optB88-vdW//rev-vdW-DF2 run on reaction MoO2(acac)2* → MoO2(acac)* + acac* on Mo(110) precovered with 9.1 H per nm², 1.75 nm² cell, acac: acetylacetonate (remark: the same calculation in rev-vdW-DF2 missed its lab check on clean surfaces' barriers; the barrier may be too high, as the path starts above the reactants' lowest state; the path may rise further; only an estimate, as no saddle converged) finished: forward activation barrier from the adsorbed reactant = 1.35 eV, E_a,app (from the gas-phase reactant) = -4.24 eV
optB88-vdW//rev-vdW-DF2 run on H atom transfer from adsorbed SiHF3 to the Si-terminated Mo5Si3(110) surface, leaving SiF3* (remark: the same calculation in rev-vdW-DF2 missed its lab check; the saddle is mainly another motion than the bond's breaking) finished: forward activation barrier from the adsorbed reactant = 0.19 eV, E_a,app (from the gas-phase reactant) = -0.12 eV
rev-vdW-DF2 run on CH2NCH(a) → CH2N(a) + CH(a) at the Si-terminated MoSi2(112) surface, tetragonal polymorph (remark: this method missed its lab check; the surface itself rearranges) finished: forward activation barrier from the adsorbed reactant = 1.46 eV
RPBE//rev-vdW-DF2 run on the reaction CO* → C* + O* on Si-terminated CoSi2(111) (remark: the surface itself rearranges; a much lower path may exist) finished: forward activation barrier from the adsorbed reactant = 2.54 eV, E_a,app (from the gas-phase reactant) = 1.38 eV
r2SCAN+rVV10//rev-vdW-DF2 run on cyclo[CCCHCHCHCHCHCH]* → CHCHCHCHCCCHCH* on Si-terminated IrSi(011) (b < a < c) (remark: the same calculation in rev-vdW-DF2 missed its lab check) finished: forward activation barrier from the adsorbed reactant = 1.44 eV
r2SCAN+rVV10//rev-vdW-DF2 run on CH4* → CH3* + H* on the N-terminated ε-TaN(10-11) surface (remark: the same calculation in rev-vdW-DF2 missed its lab check) finished: forward activation barrier from the adsorbed reactant = 0.31 eV, E_a,app (from the gas-phase reactant) = -0.23 eV
rev-vdW-DF2 run on the reaction Ir(acac)(CO)* → Ir(CO)* + acac* on Ir(111), acac: acetylacetonate (remark: this method missed its lab check; the saddle has no imaginary mode on a rigid slab) finished: forward activation barrier from the adsorbed reactant = 0.75 eV
rev-vdW-DF2 run on the reaction SiH3Cl* → SiH3* + Cl* on Si-terminated NbSi2(10-12) (remark: this method missed its lab check) finished: forward activation barrier from the adsorbed reactant = 0.22 eV, E_a,app (from the gas-phase reactant) = -0.78 eV